Relaxed structures from a DFT study of these cases:
- a Si vacancy with added H near the interface of amorphous SiO2 on amorphous InGaZnO4
- a Si vacancy near the interface of amorphous SiO2 on amorphous InGaZnO4

They can include metastable forms and reference structures, such as a clean host or a free molecule. Learned potentials proposed many of the starting structures, and made any amorphous part.

A periodic cell (Ga20HIn20O150Si34Zn20, charge +3), relaxed in r2SCAN:
245
Lattice="11 0 0 0 11 0 0 0 26.3236" pbc="T T T"
Si 9.361 10.094 0.036
O 7.666 9.99 0.114
O 9.829 0.557 0.381
O 6.771 1.912 0.433
Zn 8.895 2.142 0.535
Zn 0.478 5.815 0.523
O 1.566 7.514 0.489
O 4.668 3.75 0.559
Ga 6.32 0.167 0.708
O 2.17 2.544 0.702
O 2.165 10.461 0.81
In 5.417 5.811 0.884
O 9.575 6.056 0.945
O 6.649 7.487 1.112
O 10.03 9.046 1.107
In 8.64 7.595 1.844
Ga 0.916 8.75 1.867
Zn 3.021 3.906 1.951
O 9.084 3.293 2.07
In 1.921 1.044 2.17
O 1.096 4.786 2.151
O 6.048 10.804 2.468
O 4.304 5.445 2.648
Zn 4.617 9.414 2.688
Ga 10.712 3.666 2.786
O 2.705 8.487 2.819
O 10.948 7.534 3.065
O 0.716 10.272 3.138
O 5.994 2.887 3.161
O 0.47 2.072 3.288
Zn 7.852 2.546 3.296
O 3.516 10.964 3.35
O 3.153 2.56 3.426
O 8.138 8.571 3.612
Zn 3.667 7.018 3.714
Ga 5.553 4.559 3.767
Zn 0.819 5.967 3.817
Zn 7.449 10.342 3.792
O 7.011 5.682 3.862
In 5.037 1.253 4.018
O 8.527 0.939 4.124
Ga 2.246 9.866 4.123
O 5.116 8.271 4.262
O 10.348 4.612 4.406
In 10.606 0.659 4.572
In 9.933 8.251 4.746
Zn 6.835 7.46 4.804
O 2.391 6.2 4.938
Ga 2.504 2.218 5.132
In 8.397 4.971 5.304
O 6.246 10.95 5.269
O 1.664 0.581 5.412
O 4.77 4.63 5.43
O 7.272 3.227 5.604
O 2.599 9.086 5.71
O 10.022 10.019 5.736
O 8.596 6.978 5.831
O 4.174 1.849 5.925
Zn 5.073 9.411 5.931
O 0.185 7.186 6.108
O 10.102 1.928 6.217
O 1.806 3.6 6.18
Zn 10.848 3.72 6.163
Ga 3.126 4.972 6.239
In 7.911 1.261 6.26
Ga 1.935 7.554 6.458
Ga 5.64 3.573 6.744
O 6.184 8.02 6.921
O 9.476 4.806 7.246
In 2.02 10.559 7.263
O 3.139 6.463 7.396
Ga 9.932 6.711 7.415
O 4.234 10.204 7.543
O 6.136 1.897 7.577
Ga 4.521 1.031 7.689
O 6.546 4.951 7.719
Zn 9.857 9.98 7.655
O 3.942 3.981 7.794
O 7.855 10.7 7.859
Zn 5.281 6.556 7.968
Ga 7.411 8.841 8.011
Zn 10.485 1.777 8.205
O 1.63 8.682 8.198
O 8.595 2.216 8.347
O 9.156 8.216 8.253
O 0.277 0.026 8.408
O 2.769 1.316 8.389
Ga 2.486 3.136 8.514
Ga 7.975 3.989 8.505
O 0.334 6.248 8.709
O 0.658 3.3 8.853
Ga 7.073 1.198 9.192
In 2.232 7.025 9.366
O 4.394 7.593 9.451
Ga 10.762 4.763 9.558
O 5.115 0.679 9.671
In 4.728 9.612 9.663
O 8.918 4.963 9.826
O 6.784 8.884 9.765
O 6.853 3.093 9.89
Zn 0.841 9.625 9.878
O 3.298 3.169 10.331
Zn 5.163 3.85 10.367
O 6.064 5.707 10.724
O 2.791 10.14 10.708
In 3.106 1.157 10.847
O 3.172 5.864 10.819
O 7.657 0.51 10.863
O 10.264 10.216 10.855
Ga 7.851 5.89 10.999
In 8.317 9.492 11.023
O 1.232 8.028 11.098
Ga 4.692 6.812 11.231
O 0.417 4.996 11.318
O 9.758 2.386 11.365
Zn 2.31 4.342 11.515
O 8.764 7.345 11.633
In 7.745 2.443 11.733
Ga 10.554 0.77 11.79
O 1.237 1.553 11.959
O 4.67 8.595 11.974
O 5.727 2.893 12.255
In 0.105 6.871 12.402
Zn 10.648 3.683 12.458
O 7.819 4.627 12.499
In 2.556 8.909 12.585
O 3.641 1.44 12.981
H 8.623 4.924 13.016
O 4.588 5.861 13.201
O 7.334 9.334 13.189
Ga 5.51 9.616 13.303
Si 5.13 1.9 13.433
O 9.825 10.954 13.392
O 5.92 0.455 13.491
O 2.419 4.244 13.454
O 2.113 6.906 13.471
O 9.955 5.484 13.634
Zn 8.339 7.725 13.585
O 10.227 8.294 13.724
O 1.267 10.044 13.733
In 1.877 2.126 13.932
O 8.216 2.051 13.926
In 6.119 4.584 13.912
Si 3.091 5.678 13.921
Zn 7.872 0.129 13.951
O 10.831 2.777 14.124
Si 10.738 9.788 14.133
O 4.053 9.345 14.425
O 7.282 6.365 14.576
O 5.292 2.876 14.71
Si 9.429 2.52 14.905
Si 9.578 5.394 15.216
O 8.913 3.954 15.499
O 3.416 5.65 15.516
O 8.364 6.487 15.602
O 10.333 9.964 15.711
O 2.213 2.183 15.892
Si 3.981 9.775 16
O 9.759 1.527 16.128
O 10.848 5.718 16.123
O 5.382 10.531 16.264
O 7.884 10.815 16.348
O 2.724 10.671 16.415
Si 9.506 0.007 16.613
Si 3.438 5.045 17.01
O 3.942 8.47 16.96
Si 2.458 1.15 17.072
O 4.519 3.871 17.113
Si 6.513 0.2 17.187
O 6.286 1.793 17.32
O 1.923 4.662 17.457
Si 0.516 5.452 17.566
O 3.764 1.523 17.978
Si 4.994 2.574 17.95
O 1.211 1.05 18.089
O 3.979 6.163 18.081
O 0.86 6.953 18.124
O 9.883 10.832 18.158
Si 4.193 7.711 18.332
O 10.462 4.683 18.508
O 6.542 10.553 18.668
Si 10.905 0.8 18.984
O 8.508 8.131 19.105
O 5.526 8.167 19.125
O 10.073 2.154 19.257
O 5.425 3.074 19.429
O 2.905 8.14 19.459
O 8.642 7.042 19.608
Si 1.348 7.358 19.584
Si 10.274 3.665 19.766
Si 5.92 9.634 19.826
O 0.395 8.446 20.251
O 4.422 10.082 20.331
O 0.332 0.081 20.361
O 3.125 3.848 20.386
O 1.657 6.089 20.479
O 0.621 3.678 20.634
Si 4.713 3.812 20.672
O 9.049 4.139 20.713
O 5.139 5.379 20.824
Si 3.48 8.937 20.939
Si 1.858 4.575 21.052
O 6.784 9.674 21.167
Si 0.649 9.757 21.202
O 2.218 9.611 21.612
O 4.132 7.716 21.738
O 4.998 3.022 22.039
Si 5.047 6.394 22.08
Si 8.826 3.943 22.311
O 6.54 6.895 22.341
O 7.564 2.988 22.566
O 1.994 4.755 22.634
O 10.839 9.73 22.559
O 6.094 0.78 22.744
Si 6.794 10.319 22.703
O 8.934 7.997 22.801
Si 6.129 2.371 22.995
O 10.201 3.41 22.963
O 8.374 10.574 22.991
O 8.554 5.376 23.078
Si 7.875 6.863 23.221
O 4.409 5.602 23.35
Si 9.467 9.444 23.338
O 6.127 9.313 23.748
Si 2.942 5.092 23.892
O 5.774 2.763 24.526
Si 10.606 3.435 24.543
O 2.361 6.391 24.676
O 0.777 2.349 24.777
O 2.988 3.73 24.77
O 7.58 6.946 24.814
O 9.759 9.458 24.913
O 2.85 9.119 25.046
O 3.031 0.95 25.11
O 10.941 4.925 25.133
O 9.161 3.167 25.27
Si 2.275 2.39 25.411
In 8.724 5.256 25.61
In 6.188 8.477 25.608
Si 2.763 7.607 25.68
Si 3.192 10.501 25.875
Si 5.966 3.195 26.079
O 4.315 7.294 26.148
O 6.874 4.557 26.23
O 4.806 10.311 26.315

A periodic cell (Ga20HIn20O150Si34Zn20, charge +3), relaxed in r2SCAN:
245
Lattice="11 0 0 0 11 0 0 0 26.3236" pbc="T T T"
Si 9.303 10.118 0.075
O 4.74 10.308 0.072
O 7.614 10.002 0.157
O 6.728 1.926 0.429
O 9.75 0.581 0.476
Zn 0.458 5.822 0.531
O 1.554 7.507 0.497
Zn 8.834 2.185 0.601
O 4.646 3.78 0.573
Ga 6.272 0.186 0.717
O 2.167 2.547 0.719
O 2.081 10.442 0.82
In 5.4 5.831 0.88
O 9.548 6.047 0.969
O 6.63 7.508 1.121
O 10 9.066 1.132
Ga 0.922 8.779 1.849
In 8.616 7.601 1.854
Zn 3.025 3.913 1.953
In 1.906 1.052 2.177
O 9.058 3.291 2.162
O 1.085 4.79 2.163
O 6.049 10.834 2.493
O 4.311 5.466 2.662
Zn 4.62 9.425 2.66
Ga 10.711 3.68 2.827
O 2.727 8.499 2.815
O 10.973 7.552 3.071
O 5.991 2.909 3.162
O 0.716 10.275 3.166
O 0.459 2.076 3.303
O 3.511 10.977 3.337
O 3.146 2.571 3.437
Zn 7.847 2.597 3.451
O 8.15 8.592 3.629
Zn 3.683 7.037 3.722
Ga 5.566 4.587 3.767
Zn 0.839 5.982 3.818
Zn 7.456 10.357 3.795
O 7.028 5.705 3.897
In 5.036 1.265 4.005
Ga 2.261 9.864 4.122
O 8.541 0.935 4.172
O 5.135 8.293 4.265
O 10.37 4.627 4.449
In 10.631 0.658 4.6
Zn 6.856 7.484 4.833
In 9.96 8.264 4.753
O 2.41 6.21 4.945
Ga 2.528 2.228 5.153
O 6.259 10.96 5.269
O 1.686 0.593 5.429
O 4.795 4.636 5.438
In 8.414 5.005 5.354
O 7.326 3.219 5.551
O 2.613 9.089 5.713
O 8.617 7.012 5.849
O 10.049 10.023 5.761
O 4.206 1.856 5.928
Zn 5.093 9.412 5.933
O 0.202 7.198 6.13
O 10.128 1.942 6.247
O 1.837 3.61 6.202
Zn 10.876 3.752 6.215
In 7.932 1.26 6.295
Ga 3.155 4.984 6.25
Ga 1.954 7.554 6.464
Ga 5.665 3.571 6.739
O 6.222 8.03 6.928
O 9.493 4.833 7.281
In 2.067 10.562 7.271
O 3.15 6.468 7.404
Ga 9.972 6.727 7.461
O 4.268 10.204 7.534
O 6.183 1.913 7.56
Ga 4.571 1.029 7.701
O 6.595 4.945 7.696
Zn 9.893 9.986 7.682
O 3.983 3.987 7.809
O 7.891 10.714 7.87
Zn 5.348 6.547 7.99
Ga 7.445 8.852 8.033
Zn 10.508 1.787 8.231
O 1.654 8.694 8.221
O 9.191 8.235 8.276
O 0.318 0.046 8.408
O 2.809 1.323 8.38
O 8.632 2.24 8.364
Ga 2.506 3.144 8.514
Ga 7.998 4.015 8.575
O 0.358 6.251 8.744
O 0.672 3.32 8.822
Ga 7.106 1.188 9.223
In 2.271 7.017 9.38
O 4.438 7.569 9.441
O 5.181 0.668 9.631
Ga 10.78 4.762 9.606
In 4.766 9.598 9.683
O 6.819 8.911 9.777
O 6.872 3.075 9.896
O 8.936 4.976 9.897
Zn 0.87 9.626 9.892
O 3.304 3.166 10.321
Zn 5.166 3.843 10.315
O 6.095 5.664 10.745
O 2.848 10.135 10.683
In 3.091 1.156 10.831
O 3.193 5.842 10.835
O 10.277 10.255 10.79
O 7.721 0.505 10.884
O 1.309 8.068 11.107
In 8.356 9.455 11.072
Ga 7.884 5.772 11.223
Ga 4.726 6.782 11.225
O 0.46 4.976 11.332
O 9.745 2.459 11.364
Zn 2.312 4.307 11.553
Ga 10.534 0.832 11.74
O 8.745 7.332 11.714
In 7.738 2.448 11.795
O 1.236 1.557 11.879
O 4.72 8.566 11.945
O 5.629 2.743 12.176
In 0.263 6.856 12.424
Zn 10.406 3.847 12.537
O 7.793 4.54 12.638
In 2.62 8.972 12.628
O 3.589 1.279 12.966
O 4.642 5.851 13.243
O 7.402 9.263 13.287
Ga 5.576 9.532 13.293
O 9.835 10.967 13.321
O 5.957 0.362 13.363
Si 5.077 1.742 13.388
O 2.49 4.216 13.485
O 2.209 6.92 13.466
O 10.186 5.524 13.639
In 6.02 4.358 13.68
Zn 8.554 7.758 13.652
O 10.417 8.361 13.67
O 1.34 10.205 13.719
In 1.816 2.029 13.903
Zn 7.882 0.098 14.031
O 8.193 2.013 13.985
Si 3.133 5.662 13.96
O 10.803 2.748 14.099
Si 10.812 9.878 14.094
O 4.096 9.316 14.392
O 5.254 2.723 14.655
Si 9.419 2.538 14.93
Si 9.635 5.417 15.146
O 8.402 6.556 15.185
O 8.929 4.004 15.471
O 3.424 5.671 15.548
O 10.349 10.035 15.655
O 2.21 1.837 15.838
H 7.761 6.667 15.945
Si 4.158 9.688 15.996
O 5.411 10.708 16.097
O 9.753 1.572 16.177
O 10.81 5.719 16.177
O 7.898 10.836 16.325
Si 9.521 0.033 16.614
O 2.835 10.363 16.595
O 4.599 8.363 16.795
Si 2.493 0.903 17.092
O 4.403 3.79 17.083
Si 3.464 5.093 17.064
O 6.624 6.725 17.089
Si 6.508 0.24 17.154
O 6.299 1.829 17.349
O 1.936 4.831 17.542
Si 0.457 5.491 17.638
Si 5.262 7.341 17.838
Si 4.939 2.533 17.942
O 3.779 1.41 17.962
O 1.233 0.874 18.099
O 4.19 6.16 18.057
O 9.875 10.762 18.146
O 0.54 6.982 18.254
O 7.417 5.81 18.358
O 10.466 4.555 18.508
O 6.467 10.496 18.581
O 8.225 6.45 18.94
Si 10.918 0.689 19.004
O 10.087 2.054 19.248
O 5.812 8.045 19.193
O 5.348 3.062 19.417
O 2.584 8.114 19.521
Si 1.15 7.378 19.689
Si 10.306 3.553 19.776
Si 5.882 9.584 19.791
O 4.345 9.927 20.166
O 0.304 0.016 20.402
O 3.114 3.999 20.392
O 1.357 6.022 20.524
O 0.166 8.389 20.473
O 0.64 3.522 20.666
Si 4.69 3.833 20.667
O 9.068 4.068 20.705
O 5.278 5.341 20.827
Si 3.338 8.822 20.779
Si 1.774 4.571 21.07
O 6.712 9.77 21.152
Si 0.627 9.719 21.298
O 4.089 7.664 21.642
O 2.208 9.581 21.647
O 4.93 3.011 22.031
Si 5.032 6.407 22.027
Si 8.798 3.95 22.301
O 6.506 6.951 22.365
O 7.507 3.036 22.57
O 1.93 4.715 22.663
O 10.847 9.827 22.685
Si 6.75 10.355 22.695
O 6.054 0.814 22.799
O 8.921 8.04 22.833
Si 6.075 2.406 22.994
O 10.146 3.404 23.002
O 8.543 5.407 23.035
O 8.333 10.605 22.988
Si 7.86 6.893 23.206
O 4.373 5.593 23.292
Si 9.44 9.498 23.361
O 6.104 9.352 23.767
Si 2.927 5.078 23.867
O 5.733 2.822 24.529
Si 10.576 3.438 24.567
O 2.354 6.364 24.693
O 0.75 2.363 24.817
O 2.98 3.724 24.776
O 7.567 6.948 24.812
O 9.683 9.507 24.953
O 2.994 0.941 25.142
O 10.898 4.942 25.144
O 2.82 9.112 25.063
O 9.147 3.176 25.335
Si 2.26 2.397 25.421
In 8.701 5.284 25.596
In 6.175 8.483 25.593
Si 2.748 7.593 25.675
Si 3.139 10.489 25.896
Si 5.938 3.221 26.081
O 4.305 7.303 26.146
O 6.867 4.567 26.262

A periodic cell (Ga20HIn20O150Si34Zn20, charge +1, net moment 2 μB), relaxed in r2SCAN:
245
Lattice="11 0 0 0 11 0 0 0 26.3236" pbc="T T T"
O 4.76 10.322 -0.002
O 7.607 9.982 0.145
Si 9.3 10.094 0.059
O 9.753 0.564 0.388
O 6.723 1.916 0.416
Zn 0.445 5.814 0.526
O 1.542 7.513 0.492
Zn 8.843 2.163 0.584
O 4.631 3.76 0.55
Ga 6.275 0.175 0.709
O 2.153 2.545 0.695
O 2.124 10.462 0.806
In 5.385 5.814 0.868
O 9.54 6.058 0.938
O 6.626 7.483 1.098
O 9.994 9.057 1.129
In 8.612 7.59 1.854
Ga 0.913 8.749 1.877
Zn 3.009 3.904 1.951
O 9.053 3.297 2.123
O 1.083 4.785 2.148
In 1.927 1.045 2.172
O 6.049 10.8 2.473
O 4.309 5.445 2.651
Zn 4.627 9.4 2.697
Ga 10.7 3.664 2.801
O 2.719 8.483 2.82
O 5.992 2.884 3.141
O 10.963 7.523 3.07
O 0.727 10.26 3.146
O 0.454 2.058 3.261
O 3.526 10.956 3.339
O 3.151 2.544 3.409
Zn 7.858 2.576 3.418
O 8.148 8.563 3.626
Zn 3.679 7.018 3.73
Ga 5.569 4.557 3.758
Zn 0.837 5.958 3.84
Zn 7.465 10.338 3.79
O 7.027 5.681 3.881
In 5.058 1.24 4.01
O 8.553 0.914 4.142
Ga 2.26 9.865 4.133
O 5.134 8.261 4.27
O 10.359 4.618 4.415
In 10.633 0.65 4.58
Zn 6.856 7.454 4.837
In 9.956 8.238 4.759
O 2.414 6.199 4.947
Ga 2.541 2.21 5.136
In 8.408 4.978 5.347
O 6.261 10.932 5.262
O 1.702 0.568 5.403
O 4.793 4.612 5.424
O 7.32 3.193 5.537
O 2.615 9.075 5.716
O 10.077 10.003 5.746
O 8.624 6.984 5.843
O 4.216 1.84 5.913
Zn 5.111 9.396 5.943
O 1.827 3.613 6.11
O 0.22 7.181 6.126
O 10.15 1.923 6.215
Zn 10.882 3.721 6.177
Ga 3.151 4.961 6.248
In 7.96 1.243 6.279
Ga 1.967 7.549 6.5
Ga 5.66 3.544 6.733
O 6.232 8.001 6.926
O 9.519 4.805 7.242
In 2.07 10.549 7.274
O 3.179 6.448 7.406
Ga 9.997 6.69 7.455
O 4.279 10.179 7.546
O 6.186 1.882 7.552
Ga 4.577 1.004 7.702
O 6.613 4.923 7.659
Zn 9.91 9.969 7.673
O 3.965 3.958 7.775
O 7.912 10.679 7.838
Zn 5.363 6.521 8.004
Ga 7.468 8.824 8.017
Zn 10.537 1.77 8.215
O 1.696 8.665 8.231
O 8.642 2.202 8.33
O 9.215 8.203 8.26
O 0.333 0.019 8.4
O 2.826 1.299 8.364
Ga 8.015 3.979 8.542
Ga 2.556 3.105 8.582
O 0.41 6.218 8.722
O 0.718 3.295 8.824
Ga 7.122 1.19 9.213
In 2.314 6.994 9.406
O 4.465 7.558 9.461
O 5.184 0.658 9.649
Ga 10.834 4.739 9.601
In 4.796 9.584 9.69
O 8.989 4.959 9.825
O 6.849 8.898 9.76
O 6.898 3.074 9.863
Zn 0.918 9.618 9.915
O 3.353 3.139 10.355
Zn 5.237 3.853 10.476
O 6.169 5.693 10.7
O 2.89 10.135 10.734
O 3.28 5.812 10.848
O 10.327 10.229 10.831
O 7.728 0.482 10.861
In 3.219 1.146 10.952
In 8.395 9.451 11.048
O 1.338 8.019 11.124
Ga 7.957 5.761 11.153
O 0.484 4.96 11.337
Ga 4.803 6.777 11.262
O 9.818 2.399 11.353
Zn 2.337 4.308 11.551
O 8.776 7.328 11.669
Ga 10.617 0.794 11.789
In 7.787 2.427 11.755
O 1.332 1.481 11.958
O 4.78 8.587 11.953
O 5.727 2.764 12.144
Zn 10.345 3.853 12.524
O 7.966 4.485 12.522
In 0.298 6.834 12.48
In 2.661 8.919 12.629
O 3.697 1.449 13.087
O 4.808 5.844 13.248
O 7.402 9.283 13.259
Ga 5.585 9.626 13.3
Si 5.214 1.925 13.443
O 2.318 6.885 13.442
O 9.89 10.922 13.358
O 5.991 0.455 13.467
O 2.59 4.222 13.471
Zn 8.445 7.679 13.617
O 10.309 5.461 13.709
O 10.326 8.276 13.718
O 1.336 10.02 13.777
O 8.276 1.974 13.934
In 1.888 2.146 13.937
Si 3.285 5.649 13.926
Zn 7.93 0.083 13.984
In 6.469 4.66 14
O 10.855 2.73 14.076
Si 10.795 9.779 14.133
O 4.105 9.341 14.382
O 5.5 2.957 14.657
O 7.996 6.211 14.807
Si 9.483 2.483 14.899
Si 9.432 5.417 15.07
O 8.933 3.919 15.443
O 3.52 5.659 15.519
O 10.299 9.951 15.692
O 2.191 1.884 15.887
Si 4.104 9.677 15.997
O 9.806 1.514 16.148
O 5.375 10.671 16.137
O 10.366 5.957 16.263
O 7.87 10.862 16.346
Si 9.497 -0.001 16.617
O 2.776 10.384 16.551
H 7.072 6.794 16.76
O 4.445 8.354 16.823
Si 3.319 5.093 17.021
Si 2.457 0.902 17.103
O 4.203 3.755 17.15
O 6.252 6.402 17.069
Si 6.471 0.245 17.163
O 6.22 1.833 17.342
O 1.716 4.898 17.261
Si 0.268 5.589 17.556
Si 5.097 7.264 17.822
O 3.742 1.357 18.005
Si 4.86 2.525 17.957
O 1.201 0.853 18.117
O 3.93 6.165 18.085
O 0.523 7.033 18.235
O 9.835 10.762 18.162
O 10.393 4.61 18.5
O 6.457 10.501 18.595
O 8.608 7.804 18.752
Si 10.876 0.699 19.006
O 5.707 8.035 19.131
O 10.066 2.081 19.218
O 5.31 3.05 19.421
O 2.562 8.184 19.511
O 8.567 6.964 19.614
Si 10.247 3.589 19.744
Si 1.153 7.402 19.662
Si 5.847 9.551 19.759
O 4.337 9.959 20.189
O 0.238 0.031 20.418
O 3.06 3.931 20.397
O 1.405 6.041 20.475
O 0.165 8.39 20.479
O 0.575 3.575 20.645
Si 4.644 3.824 20.662
O 9.008 4.048 20.695
O 5.177 5.351 20.807
Si 3.314 8.862 20.782
Si 1.742 4.581 21.048
O 6.696 9.703 21.123
Si 0.599 9.73 21.297
O 4.048 7.689 21.643
O 2.183 9.627 21.647
O 4.917 3.015 22.03
Si 4.981 6.416 22.011
Si 8.769 3.929 22.29
O 6.468 6.926 22.34
O 7.493 2.997 22.575
O 1.891 4.745 22.641
O 6.031 0.782 22.74
O 10.82 9.805 22.688
Si 6.725 10.317 22.656
O 8.889 8.011 22.799
Si 6.055 2.372 22.978
O 10.128 3.402 22.983
O 8.503 5.385 23.018
O 8.307 10.573 22.962
Si 7.822 6.87 23.182
O 4.334 5.605 23.283
Si 9.407 9.461 23.349
O 6.084 9.326 23.74
Si 2.886 5.094 23.855
O 5.707 2.765 24.516
Si 10.556 3.44 24.553
O 2.325 6.383 24.68
O 0.733 2.362 24.791
O 2.949 3.735 24.751
O 7.537 6.934 24.787
O 9.642 9.44 24.939
O 2.813 9.118 25.048
O 2.985 0.951 25.103
O 10.893 4.938 25.128
O 9.125 3.177 25.31
Si 2.24 2.399 25.401
In 8.684 5.276 25.591
In 6.166 8.479 25.584
Si 2.733 7.603 25.671
Si 3.151 10.503 25.868
Si 5.923 3.198 26.062
O 4.288 7.297 26.136
O 6.836 4.558 26.212

A periodic cell (Ga20HIn20O150Si34Zn20, charge +2, net moment 1 μB), relaxed in r2SCAN:
245
Lattice="11 0 0 0 11 0 0 0 26.3236" pbc="T T T"
Si 9.283 10.105 0.067
O 4.706 10.304 0.058
O 7.588 9.983 0.156
O 6.701 1.914 0.417
O 9.733 0.564 0.452
Zn 0.425 5.806 0.514
O 1.522 7.496 0.487
Zn 8.819 2.169 0.565
O 4.61 3.753 0.552
Ga 6.247 0.174 0.698
O 2.109 2.535 0.709
O 2.051 10.436 0.82
In 5.363 5.813 0.854
O 9.52 6.049 0.943
O 6.593 7.491 1.103
O 9.98 9.05 1.122
In 8.584 7.589 1.836
Ga 0.882 8.76 1.839
Zn 2.999 3.896 1.935
O 9.06 3.299 2.114
In 1.877 1.04 2.18
O 1.074 4.786 2.152
O 6.019 10.831 2.475
O 4.292 5.449 2.646
Zn 4.601 9.412 2.658
Ga 10.697 3.672 2.806
O 2.698 8.476 2.8
O 10.953 7.538 3.069
O 5.985 2.898 3.156
O 0.682 10.257 3.181
O 0.446 2.076 3.333
O 3.478 10.953 3.341
O 3.135 2.541 3.405
Zn 7.845 2.592 3.381
O 8.135 8.59 3.603
Ga 5.556 4.577 3.75
Zn 3.672 7.021 3.714
Zn 0.837 5.979 3.816
Zn 7.449 10.361 3.756
O 7.014 5.705 3.863
In 5.011 1.253 3.98
Ga 2.237 9.822 4.108
O 8.54 0.951 4.151
O 5.117 8.281 4.251
O 10.358 4.621 4.427
In 10.604 0.653 4.611
In 9.943 8.284 4.737
Zn 6.848 7.486 4.816
O 2.401 6.221 4.949
Ga 2.501 2.217 5.128
O 6.244 10.947 5.245
In 8.41 5.009 5.301
O 4.79 4.622 5.419
O 1.621 0.607 5.454
O 7.319 3.225 5.571
O 2.606 9.099 5.715
O 8.62 7.012 5.82
O 9.938 10.05 5.762
O 4.176 1.816 5.895
Zn 5.079 9.4 5.924
O 1.812 3.633 6.102
O 0.21 7.263 6.125
In 7.848 1.208 6.233
Zn 10.88 3.768 6.204
Ga 3.146 4.972 6.237
O 10.073 1.967 6.335
Ga 1.969 7.562 6.499
Ga 5.677 3.58 6.735
O 6.229 8.035 6.914
O 9.506 4.865 7.225
In 2.073 10.557 7.284
O 3.179 6.457 7.401
Ga 9.989 6.748 7.438
O 4.277 10.186 7.542
O 6.173 1.893 7.551
Ga 4.553 1.016 7.659
O 6.602 4.964 7.674
Zn 9.897 10.004 7.695
O 3.978 3.965 7.755
O 7.866 10.751 7.882
Zn 5.355 6.551 7.988
Ga 7.444 8.857 8.024
O 8.745 2.317 8.245
O 1.714 8.681 8.243
Zn 10.633 1.79 8.311
O 9.192 8.247 8.253
O 0.333 0.024 8.414
O 2.822 1.312 8.369
Ga 8.064 4.091 8.479
Ga 2.594 3.123 8.598
O 0.407 6.259 8.701
O 0.754 3.346 8.823
Ga 7.027 1.085 9.236
In 2.324 7 9.411
O 4.48 7.543 9.463
O 5.165 0.647 9.639
Ga 10.861 4.79 9.607
In 4.776 9.567 9.7
O 7.043 2.997 9.783
O 9.014 4.987 9.823
O 6.84 8.929 9.762
Zn 0.931 9.598 9.938
O 3.415 3.136 10.346
Zn 5.33 3.804 10.447
O 6.176 5.638 10.666
O 2.902 10.131 10.74
O 7.748 0.458 10.85
O 3.277 5.819 10.849
O 10.336 10.213 10.826
In 3.236 1.145 10.958
O 1.361 8.008 11.141
In 8.401 9.429 11.076
Ga 7.96 5.745 11.163
O 9.872 2.366 11.314
O 0.528 4.955 11.331
Ga 4.821 6.742 11.267
Zn 2.386 4.293 11.549
O 8.731 7.326 11.672
Ga 10.655 0.76 11.809
In 7.855 2.387 11.76
O 1.361 1.473 11.962
O 5.77 2.648 12.028
O 4.802 8.566 11.953
Zn 10.408 3.815 12.499
O 7.965 4.449 12.5
In 0.37 6.804 12.521
In 2.691 8.911 12.643
O 3.727 1.451 13.073
O 4.845 5.833 13.226
O 7.422 9.269 13.277
Ga 5.605 9.6 13.314
Si 5.258 1.907 13.389
O 9.899 10.888 13.355
O 6.012 0.431 13.474
O 2.622 4.216 13.467
O 2.361 6.876 13.459
Zn 8.464 7.666 13.63
O 10.34 5.419 13.688
O 10.35 8.244 13.713
O 1.345 10.003 13.774
O 8.312 1.945 13.918
In 1.928 2.14 13.949
Si 3.33 5.634 13.927
Zn 7.936 0.059 14.041
In 6.53 4.699 14.041
O 10.884 2.694 14.052
Si 10.808 9.75 14.136
O 4.118 9.325 14.387
O 5.552 2.973 14.567
O 8.036 6.171 14.782
Si 9.518 2.453 14.886
Si 9.473 5.384 15.057
O 8.969 3.889 15.432
O 3.582 5.64 15.514
O 10.3 9.915 15.69
O 2.205 1.924 15.903
Si 4.097 9.674 16.005
O 9.838 1.482 16.13
O 5.393 10.636 16.148
O 10.402 5.939 16.243
O 7.883 10.854 16.343
O 2.773 10.416 16.519
Si 9.515 10.975 16.619
O 4.371 8.356 16.858
Si 3.348 5.076 17.016
O 6.272 6.505 17.027
Si 2.462 0.92 17.106
O 4.237 3.739 17.133
H 7.18 6.795 17.138
Si 6.482 0.228 17.172
O 1.743 4.889 17.24
O 6.227 1.816 17.337
Si 0.296 5.577 17.547
Si 5.085 7.28 17.83
O 3.749 1.353 18.015
Si 4.875 2.514 17.964
O 1.202 0.862 18.112
O 3.953 6.144 18.083
O 0.543 7.021 18.227
O 9.849 10.747 18.163
O 10.41 4.603 18.487
O 6.471 10.494 18.607
O 8.625 7.647 18.697
Si 10.88 0.701 19.006
O 5.712 8.034 19.14
O 10.057 2.077 19.205
O 5.32 3.054 19.423
O 2.57 8.162 19.521
Si 10.25 3.584 19.734
O 8.576 6.993 19.708
Si 1.152 7.396 19.663
Si 5.846 9.55 19.772
O 4.333 9.952 20.194
O 0.245 0.04 20.419
O 3.061 3.951 20.372
O 1.376 6.038 20.49
O 0.162 8.398 20.46
O 0.578 3.558 20.635
Si 4.641 3.83 20.657
O 9.011 4.055 20.682
O 5.184 5.353 20.82
Si 3.312 8.854 20.791
Si 1.737 4.574 21.04
O 6.689 9.7 21.139
Si 0.595 9.732 21.292
O 2.177 9.62 21.649
O 4.042 7.685 21.662
O 4.892 3.017 22.027
Si 4.974 6.412 22.026
Si 8.759 3.937 22.276
O 6.455 6.935 22.365
O 7.472 3.019 22.56
O 1.893 4.715 22.636
O 6.021 0.794 22.736
O 10.811 9.807 22.68
Si 6.715 10.329 22.665
O 8.879 8.023 22.817
Si 6.04 2.384 22.968
O 10.114 3.399 22.973
O 8.502 5.393 23.013
O 8.296 10.586 22.97
Si 7.819 6.875 23.189
O 4.326 5.594 23.296
Si 9.4 9.478 23.35
O 6.063 9.354 23.761
Si 2.875 5.074 23.854
O 5.693 2.772 24.512
Si 10.532 3.43 24.542
O 2.303 6.364 24.675
O 0.703 2.347 24.796
O 2.923 3.72 24.766
O 7.534 6.933 24.797
O 9.639 9.479 24.942
O 2.951 0.935 25.136
O 10.87 4.924 25.131
O 2.781 9.108 25.058
O 9.096 3.168 25.293
Si 2.207 2.388 25.41
In 8.669 5.267 25.586
In 6.15 8.469 25.577
Si 2.71 7.585 25.662
Si 3.104 10.484 25.891
Si 5.902 3.198 26.057
O 4.268 7.289 26.124
O 6.819 4.554 26.223
